Computed values

an Al4 As4 Ga1 P1(112̄0) slab [R3m] (4.0-Å-thick slab) was studied in DFT (PBE), where its E_surf equals 0.6 J m-2.

Within DFT (PBE), the (100) surface of K5Ca2Bi3 [I4/mmm] (11.3 Å film) is found to have an E_surf of 0.3 J m-2.

Within r2SCAN meta-GGA, a C1 In2 S1(112̄0) slab [R3m] (7.7-Å-thick slab) is found to have an E_surf of 0.9 J m-2.

a L21 NbRu₂Al(110) slab (4.4-Å-thick slab) was studied in PET-OMat-S (machine-learned potential), where its E_surf equals 2.4 J m-2.

Within DFT (PBEsol), a Co1 Rh1(112̄0) slab [R3̄m] (5.2-Å-thick slab) is found to have an E_surf of 2.7 J m-2.

The (111) surface of L12 TiZn3 [Pm-3m] (17.8 Å film) was studied in DFT (PBEsol), where its E_surf equals 1.6 J m-2.

an iron monosilicide(101̄0) slab [P6₃/mmc] (4.8-Å-thick slab) was studied in SevenNet-l3i5 (machine-learned potential), where its E_surf equals 1.8 J m-2.

a Fe3 Ni2(001) slab [C2/m] (11.0-Å-thick slab) was studied in DFT (PBE), where its E_surf equals 2.3 J m-2.

Within DFT (PBEsol), the (100) surface of Ti2SiGe [C2/m] (6.5 Å film) is found to have an E_surf of 1.2 J m-2.

an Al1 Ge1 Na1(100) slab [P4/nmm] (8.4-Å-thick slab) was studied in PET-MAD-S 1.6 (machine-learned potential), where its E_surf equals 0.6 J m-2.

a Ge1 Pb1(110) slab [F4̄3m] (6.8-Å-thick slab) was studied in DFT (PBE), where its E_surf equals 0.5 J m-2.

a nitrate of potash-IV(010) slab (10.6-Å-thick slab) was studied in DFT-LDA, where its E_surf equals 0.4 J m-2.

Within r²SCAN+D3(BJ)-ATM, a B1 O4 Sb1(110) slab [I4₁/amd] (4.4-Å-thick slab) is found to have an E_surf of 1.5 J m-2.

Within DFT (PBEsol), a Li1 Zr1(100) slab [P4/nmm] (7.5-Å-thick slab) is found to have an E_surf of 1.2 J m-2.

Within DFT (PBE), the (10-10) surface of hcp Ru [P63/mmc] (14.1 Å film) is found to have an E_surf of 3.0 J m-2.

The (001) surface of Pt3Pd2 [C2/m] (8.7 Å film) was studied in EAM (force field), where its E_surf equals 2.0 J m-2.

Within DFT (PBEsol), a beta-disodium disulfide(112̄0) slab (11.1-Å-thick slab) is found to have an E_surf of 0.4 J m-2.

Within PW91, the (100) surface of Co2GeSi [P21] (9.1 Å film) (remark: doubtful: it includes the strain energy of another functional's geometry) is found to have an E_surf of 1.6 J m-2.

a zinc blende boron monophosphide(110) slab (11.3-Å-thick slab) was studied in DFT (PBEsol) (remark: doubtful: it includes the strain energy of another functional's geometry), where its E_surf equals 2.2 J m-2.

The (11-20) surface of KNaGe7 [P3m1] (6.3 Å film) was studied in r2SCAN meta-GGA (remark: doubtful: it includes the strain energy of another functional's geometry), where its E_surf equals 0.3 J m-2.

Within DFT-LDA, a chalcopyrite cadmium germanium diarsenide(110) slab (4.2-Å-thick slab) is found to have an E_surf of 0.6 J m-2.

Within DFT (PBE), a Cu2 In1 O4 Sc1(112̄0) slab [P3̄m1] (5.0-Å-thick slab) is found to have an E_surf of 0.9 J m-2.

Within PET-OMat-S (machine-learned potential), the (001) surface plane of lautite (CuAsS) [Pnma] (10.7-Å-thick slab) is found to have an E_surf of 0.9 J m-2.

a w-boron nitride(101̄0) slab [P6₃mc] (6.6-Å-thick slab) was studied in DFT (PBE), where its E_surf equals -0.7 J m-2.

The (10-10) surface of Pb4S3Se [R-3m] (4.9 Å film) was studied in revPBE (remark: doubtful: it includes the strain energy of another functional's geometry), where its E_surf equals 0.2 J m-2.

a Ge1 N4 Si2(010) slab [P2₁/m] (5.9-Å-thick slab) was studied in DFT-LDA (remark: doubtful: it includes the strain energy of another functional's geometry), where its E_surf equals 2.7 J m-2.

Within DFT (PBE), a MnP-type nickel monogermanide(010) slab (6.8-Å-thick slab) (remark: doubtful: it includes the strain energy of another functional's geometry) is found to have an E_surf of 1.4 J m-2.

Within PET-OMAD-S+D3(BJ) (machine-learned potential), a chalcopyrite copper aluminium disulphide(110) slab (3.8-Å-thick slab) is found to have an E_surf of 0.7 J m-2.

an Al1 As2 In2 P1(010) slab [Cm] (4.1-Å-thick slab) was studied in PET-MAD-S 1.6+D3(BJ) (machine-learned potential), where its E_surf equals 0.7 J m-2.

a Mo1 W2(101̄0) slab [P3̄m1] (15.4-Å-thick slab) was studied in SevenNet-0 (machine-learned potential), where its E_surf equals 4.4 J m-2.

Within DFT (PBEsol), an emplectite CuBiS₂(100) slab (6.2-Å-thick slab) is found to have an E_surf of 0.3 J m-2.

Within DFT (PBEsol), a Ge1 O4 Si1(100) slab [Pmn2₁] (8.4-Å-thick slab) is found to have an E_surf of 2.3 J m-2.